Calculated properties

Within optB88-vdW on rev-vdW-DF2 geometries, an ordered monolayer of the phosphonic acid C10H6F17O3P (R-PO(OH)2 → RPO3* + H2, R = 1H,1H,2H,2H-perfluorodecyl) on clean molybdenum (110) surface (3.58 molecules per nm², 1 per cell) (remark: not checked against measurements; noisy by about 0.05 eV) is found to have a Φ_bare of 4.85 eV.
Within PBEsol ΔSCF on r2SCAN+rVV10 geometries, an O atom (bonded to C, and to Al and Ru of the surface) of intact adsorbed EtCOOH on clean RuAl(110) slab (coverage 1.00 per nm²) (remark: not checked against measurements) is found to have a core-level O 1s binding-energy shift (relative to O bonded to C in gaseous EtCOOH, after adding the adsorbate-free surface's work function) of -1.78 eV.
the gas-phase reaction AsCl2I → AsCl2 + I was studied in a collision-limit estimate on CCSD(T)//PBE0-D3(BJ) (remark: not checked against measurements), where its log10(k∞,max/s⁻¹) at 200 °C equals -3.9, its log10(k∞,max/s⁻¹) at 300 °C equals -0.4 and its log10(k∞,max/s⁻¹) at 400 °C equals 2.0.
Within RPBE//r2SCAN+rVV10, the etch step H2O2(g) → H2O (near the surface, with no covalent bond to it) + O (on its neighbour Si and the site's own Si), with the surface's Si-Si (the named bond) parted (the first reaction of H2O2 near the Si-Si back bond of (*Si)2(*SiH)SiF) on Si(100)-(2×1), with one H on each dimer atom (1.18 nm² cell) (remark: r2SCAN+rVV10 missed its lab check on barriers; another bond may react more easily) is found to have an Ea from the adsorbed state of 0.71 eV, a TS energy relative to separated reactants of 0.81 eV, an Ea,rev of 5.05 eV and an overall activation energy, taken as the largest climb from any state to a later one of 0.81 eV.
Within GGA-PBEsol, P on W's site at the 1/2⟨111⟩ edge dislocation in W (space group Im-3m) (Burgers vector 1/2⟨111⟩, line along ⟨112⟩, glide plane (110), one defect per 7.7 Å of line) (remark: the same calculation in r2SCAN missed its lab check) is found to have a binding energy to the dislocation (positive = attractive) of 1.96 eV.
The band of the umbrella of CH3 bonded to N (4 modes per cell) at the reacting site after the step N-H* + HfCp(NMe2)3 → N-Hf(C5H5)(NMe2)2* + HNMe2 on β-Si₃N₄(0001) with 6.0 NH₂/nm² and 6.0 NH/nm² (1.5 nm² cell) was studied in GGA-PBEsol (remark: not checked against measurements; the product may have lower forms; rough, from few k-points), where its integrated IR absorption intensity per cell, summed over both in-plane polarisations equals 17 km/mol.
Within LAK on r2SCAN geometries, an O atom (bonded to 2 In and 2 Zn at 2.02 to 2.25 Å) in amorphous In-Ga-Zn oxide (In:Ga:Zn = 2:1:2) (defect-free, quenched sample 2) (remark: such values missed their lab check; a learned potential made the glass; the sign means little, as η is near 1) is found to have an oxygen-17 quadrupolar coupling C_Q of -2.22 MHz.
Within harmonic transition-state theory on rev-vdW-DF2, the surface reaction SiI₃N(C(CH₃)(NCH₃))(CH₃)(ads) → Me-amd(ads) + SiI₃(ads) on IrSi(011) (Si termination, b < a < c) (Me-amd: N,N'-dimethylacetamidinate) (remark: this method missed its lab check on barriers; the path may rise further; a lower path, on which other bonds change too, may exist; only an estimate, as no saddle converged; further bonds break past the saddle) is found to have a log10 of the site-normalized backward rate constant in s⁻¹ at unit coverages, 300 °C of -10.7 and a log10 of the fraction of gas-phase collisions with the surface that lead to reaction at 300 °C of -0.4.
an isolated pair of neutral Cd and Te atoms (lowest electronic state found, spin-unrestricted) was studied in scalar-relativistic r2SCAN, where its Nα − Nβ at R = 2.6 Å equals 0.00.
Within HSE06 on r2SCAN geometries, an O atom (bonded to 2 Ga and 1 Zn at 1.81 to 1.99 Å) (the 2nd highest in coupling of 3 such) in amorphous ternary oxide containing gallium and zinc in a mole ratio of 2 to 1 (defect-free, quenched sample 1) (remark: such values missed their lab check; a learned potential made the glass) is found to have an oxygen-17 quadrupolar coupling C_Q of 5.66 MHz.
the bond scission of adsorbed NH₂ that gives NH* and H* on iridium (211) was studied in rev-vdW-DF2, where its d(N–H) at the transition state for the bond being cleaved equals 1.48 angstrom, its transition-state imaginary-mode wavenumber with immobile slab atoms, sign dropped equals 1330 cm-1, its Bader charge on the adsorbate in the transition state (net) equals -0.39 e and its ZPE correction to Ea,fwd equals -0.24 eV.
Within PBEsol (partly with r2SCAN force constants) + T-matrix, substitutional S on the O site in wurtzite BeO (space group P6₃mc, no. 186) (neutral) (remark: not checked against measurements) is found to have a frequency of resonant phonon scattering of 7.8 THz.
Within r²SCAN, Gd on Al's site in α-Al2O3 (space group R-3c) is found to have a Bader charge of the Gd atom in charge state 0 of 2.13 e.
An O atom (bonded to 2 In, 1 Ga and 1 Zn; to 1 In, 1 Ga and 1 Zn without the defect; 2.54 Å from the defect) at an O vacancy holding one H (charge +1; as H on metal; the missing O was bonded to 2 In, 1 Ga and 1 Zn; nearest metals Zn at 1.8 Å, In at 2.0 Å, In at 2.1 Å, Ga at 2.8 Å and Ga at 3.5 Å) in amorphous In-Ga-Zn-O (In:Ga:Zn = 3:1:2) was studied in r²SCAN (remark: not checked against measurements; a learned potential made the glass; without the cell's charged background, about 0.2 eV higher per unit of positive charge; with the core hole its sign may differ), where its O 1s binding energy shift in the initial-state approximation, relative to the O mean in the pristine film equals -0.09 eV and its O 1s binding energy shift in the initial-state approximation, relative to the same atom without the defect equals 0.14 eV.
Within transition-state theory on optB88-vdW//r2SCAN+rVV10, the reaction MoCl5 → MoCl4* + Cl* at a full inhibitor layer of butanethiol (bound by BuSH → C4H9S* + ½ H2; 6.1 per nm²), less one molecule per cell, on pristine Cu(111) (1.48 nm² cell, gas at 10 Pa) (remark: not checked against measurements; each molecule is taken to wait as the bound ion; from a constrained structure, not a true saddle; includes a rearrangement of the surface; the adsorbed precursor is ionized, so this holds only at about one per cell; the inhibitors move aside, over an unknown barrier; the top may be a constrained point on the way into the layer; with estimated vibrations) is found to have a log10 of the first-order rate constant for reaction of the adsorbed species, in s⁻¹, at 400 °C of 6.8.
CCHCHCCHO adsorbed on Rh(211) was studied in optB88-vdW//rev-vdW-DF2 (remark: the same calculation in rev-vdW-DF2 missed its lab check), where its formation energy referenced to gas-phase CH₄, H₂O and H₂ equals 4.84 eV.
an adlayer of atomic P on Co(0001) (0.85 nm² cell) was studied in RPBE//rev-vdW-DF2 (remark: not checked against measurements), where its average formation energy per adsorbate at a coverage of 1.2 nm⁻², relative to gas-phase PH₃ and H₂ equals -0.98 eV, its average formation energy per adsorbate at a coverage of 4.7 nm⁻², relative to gas-phase PH₃ and H₂ equals -0.94 eV, its average formation energy per adsorbate at a coverage of 7.1 nm⁻², relative to gas-phase PH₃ and H₂ equals -0.87 eV, its average formation energy per adsorbate at a coverage of 9.4 nm⁻², relative to gas-phase PH₃ and H₂ equals -0.80 eV, its average formation energy per adsorbate at a coverage of 10.6 nm⁻², relative to gas-phase PH₃ and H₂ equals -0.75 eV and its average formation energy per adsorbate at a coverage of 11.8 nm⁻², relative to gas-phase PH₃ and H₂ equals -0.72 eV.
The ligand transfer F* + Al(CH3)3 → CH3* + AlF(CH3)2, which hands CH3 to a top Hf atom (originally bonded to 6 F) on HfF₄(100) surface (1.52 nm² cell) was studied in HSE06-D3(BJ)//r2SCAN+rVV10 (remark: not checked against measurements), where its adsorption energy E_ads prior to reaction, with negative values for exothermic adsorption equals -1.41 eV, its ΔEr from isolated reactants to desorbed products equals 0.15 eV, its reaction energy with products still adsorbed, relative to the separated reactants equals -1.66 eV and its product desorption energy equals 1.81 eV.
Within LAK on r2SCAN geometries, an In atom (bonded to 5 O; 3.19 Å from the defect) at interstitial H (charge -1; as H on metal; nearest metals In at 1.9 Å, In at 1.9 Å, Zn at 2.7 Å, In at 3.2 Å and In at 3.3 Å) in amorphous In-Ga-Zn-O (In:Ga:Zn = 3:2:1) (remark: such values missed their lab check, which had only other elements; a learned potential made the glass; usually not the lowest form at this charge) is found to have a ¹¹⁵In C_Q of 172 MHz.
Within r²SCAN, the N-As pair (Nᵢ–As_Si) in 4H-SiC (space group P6₃mc, no. 186) (4H polytype, charge 0, on the Si site with 4 C at 1.89 to 1.90 Å) is found to have a Bader charge on a single Si atom at 2.8 Å from the defect centre of 2.75 e, a Bader charge on a single C atom at 2.8 Å from the defect centre of -2.28 e, a Bader charge on a single C atom at 3.0 Å from the defect centre of -2.71 e, a Bader charge on a single C atom at 3.1 Å from the defect centre of -2.72 e, a Bader charge on a single C atom at 3.2 Å from the defect centre of -2.75 e and a Bader charge on a single C atom at 3.4 Å from the defect centre of -2.74 e.
Within rev-vdW-DF2, a parallel bilayer of boron phosphide on WS2 in AbA Bc stacking (sites lettered from the bottom, anions in capitals, strained to a common lattice) (remark: not checked against measurements) is found to have a change in electrostatic potential from the bottom vacuum to the top vacuum of 185.8 mV, an interlayer shear phonon frequency with the layers treated as rigid of 29.4 cm-1 and a rigid-layer breathing mode frequency of 57.7 cm-1.
e + ScCl₂(NCO) → NCO + ScCl₂+ + 2e (dissociative ionization, gas phase) was studied in ωB97M-V//ωB97X-D3(BJ) (remark: not checked against measurements), where its thermochemical threshold at 0 K equals 12.30 eV.
Interstitial Al in monoclinic HfO₂ (in the lowest form on its migration path) was studied in GGA-PBEsol (remark: not checked against measurements), where its relaxation volume for q = +3, EF at the VBM equals 5.6 Å3 and its relaxation volume for q = +3, EF at the CBM equals 10.1 Å3.
Within HSE06, N on O's site in amorphous In-Ga-Zn oxide (In:Ga:Zn = 1:1:4) (at an O site originally bonded to Zn at 1.90 Å, Zn at 1.91 Å, In at 2.07 Å) (remark: a learned potential made the glass; not checked against measurements, and a related check on crystals missed; the RPA puts such levels lower in energy; one site in one model; may include the glass's own relaxation; includes a lasting rearrangement of the glass) is found to have a (-1/+1) defect level below the bottom of the conduction band of 0.98 eV.
a 2-atom copper cluster supported on bare β-Mo₂N(001) (lowest flat-lying form) was studied in GGA-PBEsol, where its shortest Cu-Cu bond length in the cluster equals 2.38 angstrom, its shortest adsorbate–N(surface) distance equals 1.98 angstrom, its sum of the Bader charges of the cluster atoms equals -0.25 e, its Hirshfeld-partitioned net spin moment on the supported cluster equals 0.0 μB and its adhesion energy relative to the free cluster frozen in its supported geometry (positive = bound) equals 4.43 eV.
Within HISS, a Si dangling bond (two Si and one O back bonds) near the interface of Al-doped HfO₂/SiO₂/Si(001) (0.5 Å into the Si from interface 1, the upper (001) face of Si against SiO2, total charge 0, reaction: Si• + H2 → Si-H + H) (remark: one path at one site in one model; the same calculation in HSE06 missed its lab check) is found to have a forward activation energy of 0.89 eV, an activation energy of the reverse reaction of 0.07 eV and an energy of reaction (final minus initial state) of 0.82 eV.
Within r2SCAN-D4//ωB97X-D3(BJ), the gas-phase dissociative ionization e⁻ + ZnMe(SiCl3) → ZnMe⁺ + SiCl3 + 2 e⁻ (remark: not checked against measurements) is found to have a thermochemical threshold at 0 K of 10.34 eV.
a wurtzite AlN (0001) slab model (space group P63mc, 2 cation layers, no substrate) (bare, faces named by its polarization as cut) was studied in r2SCAN+rVV10 (remark: not checked against measurements; the film left that phase as it relaxed, and what it became depends on the search; the k-mesh can miss a band edge), where its surface ionization energy at the positive end of the polarization equals 6.00 eV, its ionisation energy at the polarisation's negative face equals 6.00 eV, its electron affinity E_vac − EC on the side with positive bound polarization charge equals 1.52 eV, its Eea (negatively polarised face) equals 1.52 eV and its calculated VBM–CBM gap (counting any surface states) equals 4.48 eV.
Within HSE06 on r2SCAN geometries, an O atom (bonded to 1 In, 1 Ga and 1 Zn; 3.29 Å from the defect) at interstitial H (charge -1; as a hydroxyl; nearest metals Zn at 2.6 Å, In at 2.7 Å, Ga at 2.7 Å, Zn at 2.8 Å and Ga at 2.9 Å) in amorphous InGaZnO4 of low density (4.75 g/cm³) (remark: such values missed their lab check; a learned potential made the glass; metals trap two of the electrons, and in HSE06 such forms are almost never as stable as charge +1; includes a lasting rearrangement of the glass) is found to have an oxygen-17 quadrupolar coupling C_Q of 5.33 MHz.
Within ωB97M-V/SMD//B3LYP-D4, the aqueous reaction H2O + H10N6OSi4 (SMILES O[Si]12N[SiH]3N[SiH](N[SiH](N3)N1)N2) → H12N6O2Si4 (SMILES N[SiH]1N[SiH]2N[SiH](N1)N[Si](O)(O)N2) (undissociated molecules at 1 mol/L in pure water, no explicit solvent) (remark: checked against only a few measurements) is found to have a ΔrG(25 °C) of -84.5 kJ mol⁻¹ and an electronic reaction energy of -116.7 kJ mol⁻¹.
Within ωB97M(2)//PBE0-D3(BJ), the gas-phase reaction AlH2(NiPr2) → AlH3 + iPrN=CMe2 (remark: not checked against measurements; the saddle lies below the separated products) is found to have a single-step enthalpy barrier at 298 K of 129.3 kJ mol⁻¹.
Within ωB97M-V/C-PCM//B3LYP-D4 with no outer waters and a literature proton hydration energy, the aqueous half-reaction [Cu(NH3)3(H2O)2]²⁺ + e⁻ ⇌ [Cu(NH3)3]⁺ + 2 H2O (remark: the same calculation in ωB97M-V/SMD missed its lab check) is found to have a standard reduction potential vs. SHE of 0.70 V.